[r2SCAN] Ar solute at the (10-12)[1-210] symmetrical tilt grain boundary in hcp Ru, Ru substitutional site, 3.4 Å off the boundary plane, 1 solute/0.69 nm² (remark: this method missed its lab check): solute binding energy relative to a substitutional site in bulk Ru, negative if bound = -1.11 eV